| Crystal | Method | TS Mo···C distance (bond cleavage) [Å] | d_TS(C-H), forming bond [Å] | Absolute value of the transition-state imaginary frequency, frozen slab [cm-1] | Total net Bader charge of the adsorbed species in the TS geometry [e] | ZPE(TS) − ZPE(reactant state) [eV] |
|---|---|---|---|---|---|---|
| the reaction Mo(CH2CHCH2)* + H* → Mo* + CH3CHCH2* on Mo(110) | rev-vdW-DF2 | 3.35 | 1.53 | 798 | -0.93 | 0.01 |